DFT results

## SrCa3Ir2Ag2N2 (Pmna, no. 53)
PET-MAD-S 1.6 (machine-learned potential) results
Hill shear modulus: 36.36 GPa
VRH-averaged elastic modulus E: 93.90 GPa
highest Gamma-point phonon wavenumber of the calculated cell: 800.1 cm-1
ΔE vs. Fmmm order: -2.179 meV per atom
isotropic Poisson ratio (VRH): 0.291
aggregate compressional wave velocity VP: 4.268 km/s

## Hf3Mo2C2N3 (R3m, no. 160)
MACE-MPA-0 (machine-learned potential) results
Hill shear modulus: 130.6 GPa
VRH-averaged elastic modulus E: 337.7 GPa
single-crystal elastic constant C11: 451.4 GPa
single-crystal elastic constant C12: 179.8 GPa
single-crystal elastic constant C13: 183.5 GPa
single-crystal elastic constant C33: 447.9 GPa

## Ta3Co3Cu4 (P3m1, no. 156)
PET-OMat-S (machine-learned potential) results
Hill shear modulus: 26.45 GPa
VRH-averaged elastic modulus E: 75.09 GPa
single-crystal elastic constant C11: 185.2 GPa
single-crystal elastic constant C12: 168.5 GPa
single-crystal elastic constant C13: 107.4 GPa
single-crystal elastic constant C33: 261.2 GPa

## C12H10Cl2CdN2O4 (P-1, no. 2)
rVV10 results
Hill shear modulus: 7.07 GPa
VRH-averaged elastic modulus E: 18.96 GPa
isotropic Poisson ratio (VRH): 0.340

## Zr4TaN4 (I4/m, no. 87)
PET-OMAD-S (machine-learned potential) results
Hill shear modulus: 109.8 GPa
VRH-averaged elastic modulus E: 282.7 GPa
single-crystal elastic constant C11: 404.0 GPa
single-crystal elastic constant C12: 165.1 GPa
single-crystal elastic constant C13: 106.2 GPa
single-crystal elastic constant C33: 429.2 GPa

## Ti4Se3S (C2)
DFT-PBEsol results
Hill shear modulus: 92.62 GPa
VRH-averaged elastic modulus E: 226.6 GPa
isotropic Poisson ratio (VRH): 0.223
aggregate compressional wave velocity VP: 6.587 km/s
vt (polycrystal): 3.931 km/s
Debye temperature derived from elastic moduli: 514.7 K

## CaFe2B2 (I4/mmm, no. 139)
SevenNet-l3i5 (machine-learned potential) results
Hill shear modulus: 51.86 GPa
VRH-averaged elastic modulus E: 127.3 GPa
highest Gamma-point phonon wavenumber of the calculated cell: 588.5 cm-1
isotropic Poisson ratio (VRH): 0.227
aggregate compressional wave velocity VP: 5.804 km/s
vt (polycrystal): 3.449 km/s

## Ca8Cu (Fm-3m, no. 225)
SG4 results
Hill shear modulus: 10.13 GPa
VRH-averaged elastic modulus E: 25.92 GPa
single-crystal elastic constant C11: 28.95 GPa
single-crystal elastic constant C12: 14.93 GPa
single-crystal elastic constant C44: 12.96 GPa
isotropic Poisson ratio (VRH): 0.280

## Sr2In6Ge (P-3m1, no. 164)
MACE-MPA-0 (machine-learned potential) results
Hill shear modulus: 7.73 GPa
VRH-averaged elastic modulus E: 21.53 GPa
single-crystal elastic constant C11: 41.56 GPa
single-crystal elastic constant C12: 29.10 GPa
single-crystal elastic constant C13: 28.92 GPa
single-crystal elastic constant C33: 45.69 GPa

## Fe2CoPd (P-6m2, no. 187)
EAM (force field) results
Hill shear modulus: 47.31 GPa
VRH-averaged elastic modulus E: 129.0 GPa
single-crystal elastic constant C11: 224.5 GPa
single-crystal elastic constant C12: 148.6 GPa
single-crystal elastic constant C13: 99.54 GPa
single-crystal elastic constant C33: 271.4 GPa

## Au8Zn2In (C2/m, no. 12)
MACE-MPA-0 (machine-learned potential) results
Hill shear modulus: 15.87 GPa
VRH-averaged elastic modulus E: 45.41 GPa
isotropic Poisson ratio (VRH): 0.430
aggregate compressional wave velocity VP: 2.906 km/s
vt (polycrystal): 1.016 km/s
Debye temperature derived from elastic moduli: 131.5 K

## SnH3BCl5NSi (P21/m, no. 11)
MACE-MPA-0+D3(BJ) (machine-learned potential) results
Hill shear modulus: 4.69 GPa
VRH-averaged elastic modulus E: 12.07 GPa
isotropic Poisson ratio (VRH): 0.286

## Sr5Bi2OSe (P4/mmm)
MACE-MPA-0 (machine-learned potential) results
Hill shear modulus: 24.59 GPa
VRH-averaged elastic modulus E: 60.56 GPa
single-crystal elastic constant C11: 76.49 GPa
single-crystal elastic constant C12: 19.93 GPa
single-crystal elastic constant C13: 17.95 GPa
single-crystal elastic constant C33: 74.02 GPa

## Sr2SI2 (P-3m1)
PET-OMat-S+D3(BJ) (machine-learned potential) results
Hill shear modulus: 10.74 GPa
VRH-averaged elastic modulus E: 27.34 GPa
single-crystal elastic constant C11: 43.15 GPa
single-crystal elastic constant C12: 12.71 GPa
single-crystal elastic constant C13: 11.68 GPa
single-crystal elastic constant C33: 27.03 GPa

## Ga3BAs4 (Cm, no. 8)
DFT-r2SCAN results
Hill shear modulus: 57.11 GPa
VRH-averaged elastic modulus E: 139.3 GPa
isotropic Poisson ratio (VRH): 0.220
Vickers hardness (empirical model): 8.624 GPa
aggregate compressional wave velocity VP: 5.471 km/s

## Pd7AgCuSn3 (Imm2, no. 44)
MACE-MPA-0 (machine-learned potential) results
Hill shear modulus: 35.12 GPa
VRH-averaged elastic modulus E: 96.30 GPa
isotropic Poisson ratio (VRH): 0.371
aggregate compressional wave velocity VP: 4.009 km/s
vt (polycrystal): 1.815 km/s
Debye temperature derived from elastic moduli: 239.2 K

## Li4MnVAs3O12 (P1, no. 1)
DFT-r2SCAN results
Hill shear modulus: 36.22 GPa
VRH-averaged elastic modulus E: 94.09 GPa
maximum atom-resolved spin moment: 4.335 Bohr magnetons
isotropic Poisson ratio (VRH): 0.299
aggregate compressional wave velocity VP: 5.931 km/s
vt (polycrystal): 3.178 km/s

## ScAgTiSe4 (Imma, no. 74)
PET-OMat-S (machine-learned potential) results
Hill shear modulus: 17.41 GPa
VRH-averaged elastic modulus E: 47.58 GPa
isotropic Poisson ratio (VRH): 0.366
aggregate compressional wave velocity VP: 4.036 km/s
vt (polycrystal): 1.855 km/s
Debye temperature derived from elastic moduli: 215.1 K

## NaRa2ReO6 (Fm-3m)
PET-MAD-S 1.6 (machine-learned potential) results
Hill shear modulus: 51.34 GPa
VRH-averaged elastic modulus E: 117.9 GPa
single-crystal elastic constant C11: 133.4 GPa
single-crystal elastic constant C12: 16.98 GPa
single-crystal elastic constant C44: 47.21 GPa
isotropic Poisson ratio (VRH): 0.148

## Sr2Hf2ZrO8 (C2/m, no. 12)
MACE-MPA-0 (machine-learned potential) results
Hill shear modulus: 41.93 GPa
VRH-averaged elastic modulus E: 110.8 GPa
isotropic Poisson ratio (VRH): 0.321
aggregate compressional wave velocity VP: 5.086 km/s
vt (polycrystal): 2.613 km/s
Debye temperature derived from elastic moduli: 348.5 K

## Mn3FePd2 (P4/mmm)
MACE-MPA-0 (machine-learned potential) results
Hill shear modulus: 61.65 GPa
VRH-averaged elastic modulus E: 160.8 GPa
single-crystal elastic constant C11: 190.0 GPa
single-crystal elastic constant C12: 91.04 GPa
single-crystal elastic constant C13: 123.5 GPa
single-crystal elastic constant C33: 182.8 GPa

## ZnGa2SnN4 (Pm)
DFT-PBEsol results
Hill shear modulus: 82.34 GPa
VRH-averaged elastic modulus E: 211.7 GPa
isotropic Poisson ratio (VRH): 0.285
aggregate compressional wave velocity VP: 6.563 km/s
vt (polycrystal): 3.597 km/s

## Pt4Au2InGa (P4/mmm, no. 123)
PET-MAD-S 1.6 (machine-learned potential) results
Hill shear modulus: 48.24 GPa
VRH-averaged elastic modulus E: 131.3 GPa
single-crystal elastic constant C11: 229.8 GPa
single-crystal elastic constant C12: 110.6 GPa
single-crystal elastic constant C13: 131.8 GPa
single-crystal elastic constant C33: 213.8 GPa

## Zr2C (P-3m1)
PET-MAD-S 1.6 (machine-learned potential) results
Hill shear modulus: 66.05 GPa
VRH-averaged elastic modulus E: 163.7 GPa
single-crystal elastic constant C11: 239.6 GPa
single-crystal elastic constant C12: 51.24 GPa
single-crystal elastic constant C13: 44.26 GPa
single-crystal elastic constant C33: 190.6 GPa